DFT results

Na<sub>2</sub>BeSnS<sub>4</sub> (101) [I-4, No. 82] by r2SCAN meta-GGA (remark: perhaps lowered by a distortion) => specific surface energy 0.40 J/m²
Y<sub>2</sub>Pt<sub>3</sub>Cu (11-23) [R-3m, No. 166] by r2SCAN meta-GGA => specific surface energy 1.51 J/m²
WN<sub>2</sub> (10-13) [P6<sub>4</sub>22, No. 181] by r2SCAN meta-GGA (remark: may be polar) => specific surface energy 1.61 J/m²
SrMg<sub>2</sub>Sb<sub>2</sub> (10-12) [P-3m1, No. 164] by r2SCAN meta-GGA => specific surface energy 0.62 J/m²
Cd2Zn2Te3Se [C2], (30-1) surface by r2SCAN+rVV10 => specific surface energy 0.42 J/m²
Nb<sub>3</sub>Si (110) [I-4, No. 82] by r2SCAN meta-GGA => specific surface energy 2.29 J/m²
A15 Mo<sub>3</sub>Sn (210) [Pm-3n, No. 223] by GGA-PBEsol => specific surface energy 2.49 J/m²
CaMgPb [Pnma], (100) surface by r2SCAN meta-GGA => specific surface energy 0.72 J/m²
MoSb<sub>2</sub> (20-1) [C2/m, No. 12] by r2SCAN meta-GGA => specific surface energy 0.39 J/m²
Mg<sub>4</sub>Hg<sub>11</sub>CoS<sub>16</sub> (110) [I-42m, No. 121] by r2SCAN+rVV10 => specific surface energy 0.47 J/m²
TiAl3-type TaPd<sub>3</sub> (111) by r2SCAN meta-GGA => specific surface energy 2.24 J/m²
PrPt<sub>3</sub>Cu<sub>2</sub> (10-10) [P6/mmm, No. 191] by r2SCAN meta-GGA => specific surface energy 1.71 J/m²
BaAl3Si [I4mm], (110) surface by r2SCAN meta-GGA => specific surface energy 0.80 J/m²
Hf6Ni7Al16 [Fm-3m], (110) surface, no spin by r2SCAN meta-GGA => specific surface energy 1.97 J/m²
Mo<sub>2</sub>NiP (001) [P2<sub>1</sub>/m, No. 11], spin-unpolarized by r2SCAN meta-GGA => specific surface energy 2.15 J/m²
TiVI<sub>6</sub> (0001) [R3, No. 146] by r2SCAN meta-GGA => specific surface energy 0.03 J/m²